At the rev-vdW-DF2 level, the band of the N-C stretch of CH2 bonded to C and N (mixed with the C-C stretch of CH3 bonded to C; the lower in wavenumber of 2 such; one mode per cell) at the reacting site after the step Si-H* + Hf(NEt2)4 → Si-Hf(NEt2)3* + HNEt2 on Si(100)-(2×1)-H phase with all dimers doubly occupied as H–Si–Si–H (computational cell 1.2 nm² in area) (remark: not checked against measurements; the product may have lower forms) shows an infrared intensity (per cell, field normal to the surface) of 0.1 km/mol.
According to r²SCAN+rVV10, the band of the antisymmetric C-H stretch of CH2 bonded to two C (mixed with the antisymmetric C-H stretch of CH2 bonded to C and Si; antisymmetric C-H stretch of CH3 bonded to C; one mode per cell) at the reacting site after the step O-H* + O-Si(nPr)Cl2* → (O)2Si(nPr)Cl* + HCl (earlier: Si(nPr)Cl3 binds at O-H and loses Cl as HCl) on OH-terminated amorphous SiO2 (4.1 OH nm⁻²) (computational cell 1.5 nm² in area) (remark: not checked against measurements; one small patch, and a learned potential made the glass; the product may have lower forms) has an infrared intensity (per cell, field normal to the surface) of 0.0 km/mol.